| crystal | symmetry | functional | electron density of states mass [m_e] | effective density of conduction states at 300 K [per cm³] | distance to the next conduction band of its spin [eV] | distance to the conduction bottom of the other spin [eV] | hole mass [m_e] | hole density of states mass [m_e] |
|---|---|---|---|---|---|---|---|---|
| CuC10N3H9Cl2 | C2 | r2SCAN+rVV10 | 6.0 | 3.6e+20 | 1.97 | 2.01 | 6.1 | 9.6 |